Calculated properties

crystal; case; theory; remark; nuclear quadrupole coupling constant C_Q of ²H [MHz]; ηQ
low-density non-crystalline InGaZnO4 (mass density 4.75 g/cm³); "H atom (neighbours Ga at 1.59 Å (which has 3 O), Ga at 2.18 Å (4 O), In at 2.37 Å (5 O); nearest O at 2.50 and 2.73 Å) at an O vacancy holding one H (charge -1; as H on metal; the missing O was bonded to 1 In, 2 Ga and 1 Zn; nearest metals Ga at 1.9 Å, Ga at 2.2 Å, In at 2.3 Å, Ga at 2.9 Å and Zn at 3.0 Å)"; HSE06 on r2SCAN geometries; "such values missed their lab check, which had only other elements; a learned potential made the glass; metals trap two of the electrons, and in HSE06 such forms are almost never as stable as charge +1"; 0.076; 0.23